Simulation summary

When CdFrCl$_{3}$ in Pm-3m is calculated with HSEsol, the calculated widest band gap in the vicinity of the Fermi level is 2.916 eV and the calculated gap between the highest occupied and lowest unoccupied levels is 2.916 eV. When K substituting for Ba in BaSb2P in C2/m (1 in 8) is calculated with PBEsol, the energy of substitution is 1.7 eV. We ran AM05 on a (0 0 1) slab of Cu$_{2}$Au$_{8}$Mn in C2/m (12.1 Å film) and found that its E$_{vac}$ − E$_{F}$ is 4.4 eV. We ran PET-OMAD-S (machine-learned potential) on Au2Ag3 in Fdd2 and found that its cell volume per atom is 17 Å³ per atom. When a (1 0 0) slab of C49 ZrSi$_{2}$ (7.3 Å film) is calculated with PBEsol, the calculated band gap E$_{g}$ is 0.0 eV. As measured, bulk ZrSi2 (Cmcm) has a band gap of 0 eV (metallic, no gap). When MnK$_{2}$Cl$_{4}$Br$_{2}$ in I4/mmm is calculated with vdW-DF-C09, the electron effective mass is 0.77 m_0. We ran PBEsol on NaIBr$_{3}$ in P-1 and found that its cell volume per atom is 34 Å³ per atom. When a (0 1 0) slab of Bi$_{2}$Mn$_{2}$Ca in P2$_{1}$/m (8.1 Å film) is calculated with r2SCAN (remark: not the ground state), the near-Fermi-level density of states (DOS, window half-width ≈ 0.2 eV) is 0.538 states/eV per atom, the near-E$_{F}$ spin polarization is 22.89 % and the maximum atom-resolved spin moment is 4.108 Bohr magnetons.